Calculated properties

HSE run on a-Al₂O₃, Ce(Al) center, mean value for the sites sampled (remark: this method failed its lab check; a learned potential made the glass; the carrier often lies away from the defect; often metastable) finished: (0/−) acceptor level above the valence band = 5.57 eV, (0/−) acceptor level below the conduction band = -0.11 eV